r²SCAN+rVV10 run on rhombohedral AgNbSiS₄ in R3̄m finished: density = 4.65 g/cm3, ΔE vs. competing phases = 118 meV atom⁻¹, crystal binding energy relative to isolated atoms = 4.61 eV atom⁻¹, density of states at the Fermi energy = 0.34 per eV per atom
r²SCAN+U run on trigonal CdGe₅Mo₂O₁₂ in P312 finished: density = 5.21 g/cm3
r²SCAN run on orthorhombic Mn₃GeC in Cmcm finished: density = 7.01 g/cm3, crystal binding energy relative to isolated atoms = 4.39 eV atom⁻¹, density of states at the Fermi energy = 0.372 per eV per atom
r²SCAN run on triclinic strontium magnesium oxide (Sr₂Mg₃O₅) in P1̄ finished: density = 4.26 g/cm3, ΔE vs. competing phases = 120 meV atom⁻¹, crystal binding energy relative to isolated atoms = 5.15 eV atom⁻¹